DFT results

The reaction Mo(CO)6 → Mo(CO)5* + CO* at a full inhibitor layer of CF3COOH (bound by CF3COOH → C2OF3* + O* + ½ H2; 3.9 per nm²) on bare Mo(110) (1.54 nm² cell) was studied in optB88-vdW//r2SCAN+rVV10 (remark: not checked against measurements; from a constrained structure, not a true saddle), where its apparent barrier (transition state vs. separated reactants) equals 0.56 eV, its activation barrier from the adsorbed state equals 1.31 eV and its increase in TS energy caused by the inhibitor, relative to the uninhibited surface, each at its best site equals 4.87 eV.